Simulation summary

Crystal; Case; Method; E_mix (reference: HfZrSnSe6 and HfZrSnS6 sheets of the same type) [meV/atom]
HfZrSnSeS5; 2D form; DFT-PBEsol; 9.286